DFT results

LDA+U gives SrPbHfTiO6 (space group Pmmm) (remark: doubtful) a mean electron mass of 0.74 electron masses.
PBE predicts that the (11-20) surface of ordered InP0.5Sb0.5 (space group R3m) (film 4.4 angstroms in thickness) has a calculated smallest direct gap of 1.625 eV.
MACE-MPA-0 (machine-learned potential) gives the (10-10) surface of CoPd (space group P6_3/mmc) (film 9.2 angstroms in thickness) a surface energy of 1.47 J/m².
WC gives the (001) surface of cuprostibite (dicopper antimonide) (film 18.5 angstroms in thickness) a density of states within about 0.2 eV of the Fermi level of 0.342 states/eV per atom.
PBEsol gives a nitrogen-on-oxygen substitution (N(O)) (next to 4 Be) in Be3CuO4 (space group Amm2) (1 in every 16 substituted) (remark: doubtful: it includes the strain energy of another functional's geometry) a substitution energy of 5.11 eV.
As measured, unstrained Mo2GaC (MAX phase, P63/mmc) has a = 3.01, c = 13.18 Å. PBEsol gives MAX-phase Mo2GaC (ε_biaxial = -0.75%, strain plane (0001) in the ordered-cell basis) a lattice constant a of 3.013 Å and a lattice constant c of 13.18 Å.
PET-OMat-S (machine-learned potential) gives a substitutional antimony dopant (Sb(C)) in carbon (space group R-3m) (+0.5% biaxial strain in the (111) plane, 1/32 doping) a substitution energy of 12.23 eV.
PBE predicts that an arsenic-on-germanium substitution (As(Ge)) (site 1 of 4) in ordered W0.6Mo0.4Ge0.8Si1.2 (space group I4mm) (x_As = 25%) has a density of states within about 0.4 eV of the Fermi level of 0.263 states/eV per atom.
r2SCAN predicts that the (001) surface of AgFeAs (space group P4/nmm) (12.0 Å film) (remark: doubtful) has a density of states within about 0.2 eV of the Fermi level of 0.443 states/eV per atom.
r2SCAN+D3(BJ)-ATM gives a silver-on-titanium substitution (Ag(Ti)) (site 3 of 3) in Ti3Ta3Al2C4 (space group P3m1) (x_Ag = 8.33%) a density of states within about 0.4 eV of the Fermi level of 0.334 states/eV per atom.
PBEsol predicts that the (001) surface of pyrite-type iridium oxide (film 9.7 angstroms in thickness) has a work function of 5.51 eV.
LDA gives a freestanding sheet of ordered Hf0.5Zr0.5S2 (space group C2/m) (1 layer thick) an ionization potential of 6.50 eV.